O-precovered Ru(0001) (θ = 0.25 ML, hcp hollows, 2×2 structure), tetrakis(dimethylamido)hafnium adsorbed on a full inhibitor layer of (dimethylamino)trimethylsilane (bound by SiMe3(NMe2) → SiC3H9* + C2H6N*; 1.1 per nm²), 1.76 nm² periodic slab, gas held at 10 Pa by transition-state theory on optB88-vdW//r2SCAN+rVV10 (remark: not checked against measurements; with estimated vibrations) => log10 θeq of the intact molecule at 250 °C, neglecting reactions -4.8
a-MoO3 surface (4.1 OH nm⁻²) representing the native oxide of molybdenum, reaction Mo(MeCp)(CO)2(NO) → Mo(MeCp)(CO)(NO)* + CO (Mo(MeCp)(CO)2(NO) = dicarbonyl(methylcyclopentadienyl)(nitrosyl)molybdenum), 1.46 nm² surface unit cell by HSE06-D3(BJ)//r2SCAN+rVV10 (remark: r2SCAN+rVV10 missed its lab check on barriers; from a constrained structure, not a true saddle; one patch of a glass that a learned potential made) => activation barrier from the adsorbed state 0.73 eV